First-principles data

[optB88-vdW//rev-vdW-DF2] CNH adsorbed on Al-terminated Al3Ta(110) (remark: the same calculation in rev-vdW-DF2 missed its lab check): formation energy (against CH4(g), NH3(g) and H2(g)) = 2.24 eV
[LAK on r2SCAN geometries] amorphous phase of In-Ga-Zn-O with 2:1:2 cation stoichiometry, O atom (bonded to 3 In and 1 Zn; 3.95 Å from the defect) at an O vacancy holding two H (charge +2; as one H on metal and a hydroxyl; the missing O was bonded to 2 In and 2 Zn; nearest metals In at 2.2 Å, In at 2.6 Å, Zn at 2.7 Å, Zn at 3.0 Å and In at 3.8 Å) (remark: such values missed their lab check; a learned potential made the glass; the structure isn't a minimum in HSE06): quadrupole coupling C_Q of ¹⁷O = -1.33 MHz